Simulation summary

We ran DFT (LDA) on the B1 NaH (001) surface (9.6 Å thick film) and found that its IP is 4.30 eV. We ran DFT (PBEsol) on the In2Ga2N3As (010) surface [Cm] (5.1 Å thick film) and found that its IP is 5.12 eV. We ran HLE16 on the ordered Mg0.5Cd0.5Te (010) surface [Cm] (11.4 Å thick film) and found that its IP is 6.90 eV. When the ordered Sn0.5Ge0.5O2 (100) surface [Pmmm] (7.6 Å thick film) is calculated with TPSS, the IP is 6.45 eV. When the RbCdInCl6 (11-20) surface [P312] (6.7 Å thick film) is calculated with DFT (PBEsol), the IP is 7.48 eV. When the (110) surface of cubic Rb3Bi [Fm-3m] (9.5 Å film) is calculated with hybrid DFT (HSE06), the IP is 2.78 eV. When the (010) surface of Sr2AlGeP [P21/m] (12.7 Å film) is calculated with DFT (PBEsol), the IP is 3.42 eV. We ran DFT (r2SCAN) on the AgCuF6 (10-10) surface [R-3] (4.5 Å thick film) and found that its IP is 9.22 eV. We ran SCAN+rVV10 on the Ba2MgAl2As4 (010) surface [C2/m] (4.0 Å thick film) and found that its IP is 3.72 eV. We ran hybrid DFT (HSE06) on the YCu3P2 (11-20) surface [P-3m1] (3.9 Å thick film) and found that its IP is 4.61 eV. We ran hybrid DFT (HSE06) on the Gd2SCl4 (001) surface [C2/c] (6.8 Å thick film) and found that its IP is 6.14 eV. We ran HLE16 on the CaHOF (100) surface [Pmn2_1] (8.8 Å thick film) and found that its IP is 6.80 eV. We ran DFT (PBEsol) on the K2HgSeTe (100) surface [P2_1/m] (15.9 Å thick film) and found that its IP is 3.85 eV. We ran DFT (r2SCAN) on the Mg2Zn3SSe4 (010) surface [Cm] (4.0 Å thick film) and found that its IP is 6.35 eV. When a (100)-oriented slab of KLiS (thickness of about 13 Å, with substitution of the outermost K by Na) is calculated with DFT (PBEsol), the IP is 4.68 eV. We ran rev-vdW-DF2 on the CaSn2S3 (110) surface [I4/mmm] (11.4 Å thick film) and found that its IP is 4.53 eV.